Zn2MgS3 (space group P31m, no. 157), neutral point defect V_S (next to 2 Mg and 2 Zn), 36-atom cell
functional: GGA-PBEsol
calculated largest eigenvalue gap in the neighborhood of the Fermi level: 2.265 eV
calculated electronic gap between occupied and empty levels: 2.265 eV

BaIn4Ge2 (space group P42/mnm), (001) surface, 8.9 Å film
functional: r²SCAN
specific surface energy: 0.4 J/m²

MgNi2Al (space group Fm-3m), (110) surface, 10.3 Å film
functional: LDA
calculated energy band gap: 0.0 eV

Ti2NbMo5 (space group I4/mmm), neutral Mo-on-Nb antisite, 32-atom cell
functional: HSE
density of states within about 0.4 eV of the Fermi energy: 0.847 states/eV per atom

LaYFe2CGe2 (space group Cm), neutral C vacancy, 28-atom cell, from the pure elements
functional: GGA-PBEsol
energy of formation: 2.4 eV

Ruddlesden-Popper Sr2TiO4 (space group I4/mmm), Ru substituting for Ti, 1 in 5
functional: PBEsol+SOC
total magnetization of the cell: 1.986 μB
largest atomic spin magnetic moment: 1.314 μB
maximum absolute site-resolved orbital moment m_orb: 0.002 μB

CuAlSe2 (space group R3m), (11-20) surface, 5.9 Å film
functional: HSE
electron affinity χ: 4.8 eV

Cu4PdAg3Hf4 (space group I4mm, no. 107)
functional: r²SCAN
formation energy: -0.2 eV per atom

SrGa5 (space group P6/mmm), (11-20) surface, 9.1 Å film
functional: optB88-vdW
remark: doubtful: it includes the strain energy of another functional's geometry
specific surface energy: 0.7 J/m²

(11-20) ZnCdSe2 surface (space group R3m, no. 160), 4.1 Å film
functional: HSE
E_vac − E_VBM: 6.4 eV

D022 Pd3Nb, point defect Zn_Nb, 1 in 9
functional: GGA-PBEsol
density of states within about 0.4 eV of the Fermi energy: 0.509 states/eV per atom

Nb2PdS6 (space group C2/m, no. 12), point defect W_Nb, 1 in 6
functional: HSE06+D3(BJ)
remark: doubtful: it includes the strain energy of another functional's geometry
energy of substitution: 1.9 eV

ZnMgSiGeO6 (space group Cm, no. 8)
functional: LDA
volume: 9 Å³ per atom

HfV2MgO6 (space group R3, no. 146), neutral point defect Vac_O (site 1 of 2), 40-atom cell
functional: r²SCAN
total magnetization of the cell: 16 μB
largest atomic spin magnetic moment: 1.765 μB

Sr3GeO (space group Pnma), (001) surface, 3.5 Å film
functional: MACE-MPA-0 (machine-learned potential)
specific surface energy: 0.6 J/m²

SrAu2SnS4 (space group I222)
functional: GGA-PBEsol
volume: 24 Å³ per atom